First-principles data

compound, space group, case, theory, remark, result
CsScSe2, R3m, -, PET-OMat-S (machine-learned potential), -, atomic volume 30 Å3/atom
Cd2Zn2S3Se, Cmm2, -, DFT-PBEsol, doubtful, ε(0) 10
LaRh2Zn3, P6/mmm, -1% [1-100] uniaxial strain, DFT-r2SCAN, -, N(E) within ~0.2 eV of E_F 0.490 states/eV per atom; strain energy per atom 0.439 meV per atom; longitudinal stress in uniaxial tension (+) or compression (−) -0.758 GPa
ordered In0.5Ga0.5O, P3m1, -, rVV10, without LO-TO splitting, highest Γ-point phonon frequency 460 1/cm
InAlS2, C2/c, -, DFT (LDA), -, calculated lowest direct band-gap energy E_dir 0.501 eV
Cr3N, P6322, -4.5% equibiaxial strain in (0001), DFT (LDA), -, N(E) within ~0.2 eV of E_F 0.890 states/eV per atom; strain energy per atom 68.52 meV per atom; average in-plane stress (σ_xx + σ_yy)/2 (tensile > 0) -26.06 GPa
CdPb2Zn2Se5, R3m, lattice parameters set to CdHg2Zn2Se5 values, DFT-r2SCAN, without LO-TO splitting, highest Γ-point phonon frequency 252 1/cm
Ga4Al4P3As5, Cm, -, DFT-r2SCAN, -, mean Ga-site bond distance (CN = 4) 2.432 Å